Calculated properties

Compound, System, Theory, Remark, Conversion-step reaction energy (negative = exothermic) [eV]
bare anatase TiO2 (101) slab, "reaction Ti* + 2 Ga(CH3)3(g) → [2 Ga in Ti's place, with 2 CH3 adsorbed]* + Ti(CH3)4(g) at a top Ti atom (originally bonded to 5 O), lateral cell area of 1.55 nm²", ωB97M-V//r2SCAN+rVV10, not checked against measurements; a state may be metastable, 1.98
clean CoO(100), "reaction Co* + ZrCl4(g) → [1 Zr in Co's place, with 2 Cl adsorbed]* + CoCl2(g) at a top Co atom (originally bonded to 5 O), lateral cell area of 1.42 nm²", r2SCAN+rVV10, not checked against measurements, -1.78
bare (-111) surface of monoclinic ZrO2, "reaction Zr* + 2 GaCl3(g) → [2 Ga in Zr's place, with 2 Cl adsorbed]* + ZrCl4(g) at a top Zr atom (originally bonded to 6 O), lateral cell area of 1.33 nm²", ωB97M-V//r2SCAN+rVV10, not checked against measurements, -0.73
amorphous SiO2 with 1.4 free OH per nm², "reaction Si* + 2 Ga(CH3)3(g) → [2 Ga in Si's place, with 2 CH3 adsorbed]* + Si(CH3)4(g) at a top Si atom (originally bonded to 4 O), 1.45 nm² cell", RPBE//r2SCAN+rVV10, "not checked against measurements; a state may be metastable; another Si also takes a fifth neighbour, which the equation doesn't show; one patch of a glass that a learned potential made; the site is in a strained three-membered ring; the surface is metastable, as it has a lower form", -0.45